Computed values

ωB97M-V//ωB97X-D3(BJ) predicts that the separation of the isolated, weakly bound cluster anion NFCl2⁻ into NFCl and Cl⁻ (remark: not checked against measurements) has a dissociation energy D_0 of 0.21 eV. ωB97M-V//ωB97X-D3(BJ) gives the gas-phase dissociation VCl3(OEt)⁻ → VCl2(OEt) + Cl⁻ (remark: not checked against measurements) a dissociation energy D_0 of 2.86 eV. ωB97M-V//ωB97X-D3(BJ) predicts that SH elimination from gaseous AsH2(SH)⁺ yielding AsH2⁺ (remark: not checked against measurements) has a dissociation energy D_0 of 2.72 eV. ωB97M-V//ωB97X-D3(BJ) predicts that the gas-phase dissociation GaCl(OMe)⁺ → Ga(OMe)⁺ + Cl (remark: not checked against measurements) has a dissociation energy D_0 of 3.21 eV. ωB97M-V//ωB97X-D3(BJ) gives the fragmentation of gaseous HCl⁺ to Cl⁺ and neutral H (remark: not checked against measurements) a dissociation energy D_0 of 4.74 eV. ωB97M-V//ωB97X-D3(BJ) gives the gas-phase dissociation ZrF2(OH)2⁻ → ZrF(OH)2 + F⁻ (remark: not checked against measurements; the ion is at best metastable; a dipole-bound anion wouldn't show in this basis) a dissociation energy D_0 of 3.24 eV. ωB97M-V//ωB97X-D3(BJ) predicts that the gas-phase dissociation GaMe(OiPr)⁺ → Ga(OiPr)⁺ + CH3 (remark: not checked against measurements) has a dissociation energy D_0 of 3.37 eV. ωB97M-V//ωB97X-D3(BJ) predicts that the gas-phase release of a singly charged fluorine cation from PbOF2⁺ to form PbOF (remark: not checked against measurements) has a dissociation energy D_0 of 8.72 eV. ωB97M-V//ωB97X-D3(BJ) predicts that the gas-phase dissociation SnCl3(NEt2)⁻ → SnCl2(NEt2)⁻ + Cl (remark: not checked against measurements) has a dissociation energy D_0 of 2.16 eV. ωB97M-V//ωB97X-D3(BJ) gives the gas-phase dissociation MoF5⁻ → MoF4 + F⁻ (remark: not checked against measurements) a dissociation energy D_0 of 3.96 eV. ωB97M-V//ωB97X-D3(BJ) gives the dissociation of gaseous Si2H5(NiPr2)⁻ into SiH2(NiPr2)⁻ and SiH3 (parent molecule: (diisopropylamino)disilane) (remark: not checked against measurements; the ion is at best metastable) a dissociation energy D_0 of 1.35 eV. ωB97M-V//ωB97X-D3(BJ) gives the gas-phase dissociation SnMeI⁻ → SnI + CH3⁻ (remark: not checked against measurements) a dissociation energy D_0 of 3.64 eV. ωB97M-V//ωB97X-D3(BJ) predicts that the gas-phase dissociation Si(allyl)Me3⁺ → SiMe3⁺ + allyl (remark: not checked against measurements) has a dissociation energy D_0 of 1.21 eV. ωB97M-V//ωB97X-D3(BJ) predicts that the gas-phase dissociation InCl2(NHtBu)⁻ → InCl(NHtBu)⁻ + Cl (remark: not checked against measurements) has a dissociation energy D_0 of 3.04 eV. ωB97M-V//ωB97X-D3(BJ) gives the gas-phase release of a singly charged iodine cation from ReI3⁺ to form ReI2 (remark: not checked against measurements; includes a large, rough spin-orbit shift) a dissociation energy D_0 of 4.49 eV. ωB97M-V//ωB97X-D3(BJ) gives gas-phase bond cleavage in ReBr3⁻ yielding ReBr2 + Br⁻ (remark: not checked against measurements) a dissociation energy D_0 of 2.13 eV. ωB97M-V//ωB97X-D3(BJ) gives the gas-phase dissociation GeMe3Et⁺ → GeMe2Et⁺ + CH3 (remark: not checked against measurements) a dissociation energy D_0 of 1.09 eV. ωB97M-V//ωB97X-D3(BJ) gives removal of one neutral hydrogen atom from gaseous AlH(NCO)⁻ to leave Al(NCO)⁻ (remark: not checked against measurements) a dissociation energy D_0 of 3.00 eV. ωB97M-V//ωB97X-D3(BJ) predicts that removal of one neutral chlorine atom from gaseous ZrF3Cl⁻ to leave ZrF3⁻ (remark: not checked against measurements) has a dissociation energy D_0 of 4.95 eV. ωB97M-V//ωB97X-D3(BJ) predicts that removal of one neutral nitrogen atom from gaseous N2O⁻ to leave NO⁻ (parent molecule: nitrous oxide) (remark: not checked against measurements; the ion is at best metastable) has a dissociation energy D_0 of 4.71 eV. ωB97M-V//ωB97X-D3(BJ) gives the gas-phase dissociation In(EtCp)Me2⁺ (rearranged) → In(EtCp)Me⁺ + CH3 (remark: not checked against measurements) a dissociation energy D_0 of 1.07 eV. ωB97M-V//ωB97X-D3(BJ) gives the gas-phase dissociation Ru(CO)3(NH3)⁺ → Ru(CO)2(NH3)⁺ + CO (remark: not checked against measurements; far from the other functionals) a dissociation energy D_0 of 1.47 eV. ωB97M-V//ωB97X-D3(BJ) gives the gas-phase dissociation MgEt(OH)⁻ → MgEt⁻ + OH (remark: not checked against measurements) a dissociation energy D_0 of 3.96 eV. ωB97M-V//ωB97X-D3(BJ) predicts that the gas-phase dissociation CH2(SiCl3)2⁺ → SiCl3CH2⁺ (rearranged) + SiCl3 (parent molecule: bis(trichlorosilyl)methane) (remark: not checked against measurements) has a dissociation energy D_0 of 1.98 eV. ωB97M-V//ωB97X-D3(BJ) predicts that the gas-phase dissociation Nb(vinyl)F4⁺ → Nb(vinyl)F3⁺ (rearranged) + F (remark: not checked against measurements) has a dissociation energy D_0 of 2.98 eV. ωB97M-V//ωB97X-D3(BJ) gives the gas-phase dissociation Hf(SiMe3)Cl3⁻ → HfCl3 + SiMe3⁻ (remark: not checked against measurements) a dissociation energy D_0 of 2.98 eV. ωB97M-V//ωB97X-D3(BJ) gives the gas-phase release of a singly charged hydrogen cation from CoH(CO)2⁺ to form Co(CO)2 (remark: not checked against measurements; the double hybrid and the other functionals disagree) a dissociation energy D_0 of 8.27 eV. ωB97M-V//ωB97X-D3(BJ) gives gas-phase bond cleavage in TaH4⁻ yielding TaH3 + H⁻ (remark: not checked against measurements) a dissociation energy D_0 of 3.57 eV. ωB97M-V//ωB97X-D3(BJ) predicts that the gas-phase dissociation GeMe3(OPh)⁻ → GeMe3⁻ + OPh (remark: not checked against measurements; the ion is at best metastable) has a dissociation energy D_0 of 1.52 eV. ωB97M-V//ωB97X-D3(BJ) predicts that the gas-phase dissociation SiBr(OMe)2⁺ → SiBr(OMe) + OCH3⁺ (rearranged) (remark: not checked against measurements) has a dissociation energy D_0 of 3.33 eV. ωB97M-V//ωB97X-D3(BJ) predicts that removal of one neutral chlorine atom from gaseous MnO2Cl⁻ to leave MnO2⁻ (remark: not checked against measurements; unsure, as CCSD(T) disagrees; the double hybrid and the other functionals disagree; a ground state's spin is unsure) has a dissociation energy D_0 of 4.20 eV. ωB97M-V//ωB97X-D3(BJ) predicts that the gas-phase dissociation AlCl3(py)⁻ → AlCl3⁻ + pyridine (py: pyridine) (remark: not checked against measurements) has a dissociation energy D_0 of 1.88 eV.